| Crystal | Functional | Remark | Result |
|---|---|---|---|
| Bi₂Te₂S/BiTeBr heterobilayer | HSE06 with r2SCAN's spin-orbit shift | - | calculated lower sheet's gap 1.41 eV |
| ZrNBr on MoSe2 | HSE06 with r2SCAN's spin-orbit shift | - | calculated lower sheet's gap 1.79 eV; calculated upper sheet's gap 2.58 eV |
| WSeTe on MoS2 | HSE06 with r2SCAN's spin-orbit shift | - | calculated lower sheet's gap 2.07 eV; calculated upper sheet's gap 1.49 eV |
| MoTeS/PdSe₂ heterobilayer | HSE06 with r2SCAN's spin-orbit shift | - | calculated lower sheet's gap 2.25 eV; calculated upper sheet's gap 1.49 eV |
| arsenene/Sb₂Te₃ heterobilayer | HSE06 with r2SCAN's spin-orbit shift | - | calculated lower sheet's gap 0.718 eV; calculated upper sheet's gap 2.12 eV |
| CdCl2 on CdI2 | HSE06 with r2SCAN's spin-orbit shift | - | calculated lower sheet's gap 3.12 eV; calculated upper sheet's gap 5.39 eV |
| MoTe₂/ZrS₂ heterobilayer | HSE06 with r2SCAN's spin-orbit shift | unreliable, as it has next to no gap | calculated lower sheet's gap 1.98 eV; calculated upper sheet's gap 1.37 eV |
| SnS/Cu₂WS₄ heterobilayer | HSE06 with r2SCAN's spin-orbit shift | - | calculated lower sheet's gap 2.48 eV; calculated upper sheet's gap 2.13 eV |
| LaOCl on GeI2 | HSE06 with r2SCAN's spin-orbit shift | - | calculated lower sheet's gap 2.66 eV; calculated upper sheet's gap 5.90 eV |
| MoO3 on CdI2 | HSE06 with r2SCAN's spin-orbit shift | unreliable, as it has next to no gap | calculated lower sheet's gap 3.12 eV; calculated upper sheet's gap 3.04 eV |
| MoTeS/MoSe₂ heterobilayer | HSE06 with r2SCAN's spin-orbit shift | - | calculated lower sheet's gap 1.79 eV; calculated upper sheet's gap 1.49 eV |
| ZnPS₃/MgPSe₃ heterobilayer | HSE06 with r2SCAN's spin-orbit shift | - | calculated lower sheet's gap 3.04 eV; calculated upper sheet's gap 3.43 eV |
| ScOBr/ZrNI heterobilayer | HSE06 with r2SCAN's spin-orbit shift | - | calculated lower sheet's gap 1.17 eV; calculated upper sheet's gap 4.83 eV |
| BiOCl/SnSe heterobilayer | HSE06 with r2SCAN's spin-orbit shift | unreliable, as it has next to no gap | calculated lower sheet's gap 1.51 eV; calculated upper sheet's gap 3.51 eV |
| LaOI/ZrS₂ heterobilayer | HSE06 with r2SCAN's spin-orbit shift | - | calculated lower sheet's gap 1.98 eV; calculated upper sheet's gap 4.50 eV |
| MoS₂/In2Se3-tet heterobilayer | HSE06 with r2SCAN's spin-orbit shift | - | calculated lower sheet's gap 1.50 eV; calculated upper sheet's gap 2.07 eV |
| CH on HfSe2 | HSE06 with r2SCAN's spin-orbit shift | unreliable, as it has next to no gap | calculated lower sheet's gap 1.13 eV; calculated upper sheet's gap 4.32 eV |
| MgAl2S4 on HfS2 | HSE06 with r2SCAN's spin-orbit shift | - | calculated lower sheet's gap 2.01 eV; calculated upper sheet's gap 3.02 eV |
| PtTe₂/PtSe₂ heterobilayer | HSE06 with r2SCAN's spin-orbit shift | - | calculated lower sheet's gap 1.74 eV; calculated upper sheet's gap 0.646 eV |
| PbO on phosphorene | HSE06 with r2SCAN's spin-orbit shift | - | calculated lower sheet's gap 1.55 eV; calculated upper sheet's gap 3.56 eV |
| W₀.₂₅Mo₀.₇₅Te₂/MoS₂ heterobilayer | HSE06 with r2SCAN's spin-orbit shift | - | calculated lower sheet's gap 2.07 eV; calculated upper sheet's gap 1.33 eV |
| Bi₂Te₂Se/PtSeTe heterobilayer | HSE06 with r2SCAN's spin-orbit shift | unreliable, as it has next to no gap | calculated lower sheet's gap 1.13 eV |
| BN/GaSe heterobilayer | HSE06 with r2SCAN's spin-orbit shift | - | calculated lower sheet's gap 2.98 eV; calculated upper sheet's gap 5.65 eV |
| WS₂/MoSTe heterobilayer | HSE06 with r2SCAN's spin-orbit shift | - | calculated lower sheet's gap 1.49 eV; calculated upper sheet's gap 2.04 eV |